First-principles data

Ba$_{2}$Pd$_{6}$GaBi (space group C2/m) / r²SCAN / Im ε$_{inter}$ at ħω = 3 eV: 8.7 / Im ε$_{inter}$ at ħω = 5 eV: 4.5
C$_{16}$H$_{14}$Cu$_{2}$I$_{2}$N$_{4}$S$_{2}$ (space group P2$_{1}$/c) / r2SCAN+rVV10 shifted to the HSE06 gap / theoretical excess of the optical onset over the energy gap: 0.06 eV / lowest photon energy with direct absorption coefficient α$_{dir}$ ≥ 10 μm⁻¹: 4.03 eV / direct contribution to the absorption coefficient at 589 nm: 0.00 per μm / η$_{max}$ of an ideal 0.5 μm thick solar cell (direct transitions only): 10.5 %
Hf$_{4}$PdN$_{2}$ (space group Cmcm) / r²SCAN / V/N: 15.1 Å3/atom
FePd4Au (space group Pmmm) / r²SCAN / D(E$_{F}$) with spin-orbit interaction: 0.54 per eV per atom
InCr$_{5}$Se$_{8}$ (space group F$\bar{4}$3m) / r²SCAN / Cr–Se nearest-neighbor distance: 2.52 angstrom / In–Se nearest-neighbor distance: 2.59 angstrom
Ba$_{2}$LaSe$_{3}$ (space group P$\bar{3}$m1) / r2SCAN+rVV10 / elastic tensor component C$_{11}$: 85.9 GPa / elastic tensor component C$_{12}$: 26.5 GPa / elastic tensor component C$_{13}$: 38.9 GPa / elastic tensor component C$_{33}$: 79.3 GPa / elastic tensor component C$_{44}$: 42.2 GPa / elastic tensor component C$_{14}$: 17.9 GPa
Mg8PtCu2 (space group C2/m) / r²SCAN / real part of the dielectric function at 633 nm: -21 / imaginary dielectric function ε$_{2}$(633 nm): 21
AuSnTe$_{3}$ (space group P$\bar{1}$) / r2SCAN+rVV10 / Im ε$_{inter}$ at ħω = 3 eV: 16 / Im ε$_{inter}$ at ħω = 5 eV: 6.3
Ba3Au4Zn2Al2 (space group P-3m1) / r²SCAN / Fermi-level density of states: 0.58 per eV per atom
UTeO$_{5}$ (uranyl tellurite) (space group Pbcm) / r2SCAN+rVV10 / Te 5p PDOS per atom integrated over occupied states: 1.8 / band center ε_5p − E$_{VBM}$ of occupied Te states: -4.03 eV / O 2p PDOS per atom integrated over occupied states: 4.6 / band center ε_2p − E$_{VBM}$ of occupied O states: -2.53 eV
YTaSn (space group P4/nmm), 119Sn Mössbauer spectrum / r²SCAN / Sn Mössbauer isomer shift with respect to CaSnO$_{3}$ or SnO$_{2}$: 1.64 mm/s / QS(Sn): 0.09 mm/s / V$_{zz}$(Sn): -1.06 ×10²¹ V/m² / Sn-site field-gradient asymmetry parameter: 0.00
Na$_{2}$LiTlBr$_{4}$ (space group Cmcm) / r2SCAN+rVV10 / Tl 6s PDOS per atom integrated over occupied states: 1.9 / band center ε_6s − E$_{VBM}$ of occupied Tl states: -3.17 eV / Tl 6p PDOS per atom integrated over occupied states: 0.8 / Br 4p PDOS per atom integrated over occupied states: 5.6 / band center ε_4p − E$_{VBM}$ of occupied Br states: -1.25 eV